Experimentally, GeSb4Te7 (amorphous) has an optical gap of 0.5 eV (film, optical transmission). LDA gives trigonal GeSb₄Te₇ (remark: doubtful: the gap is so narrow that the bands may be crossed or inverted) a calculated band gap of 0.1 eV.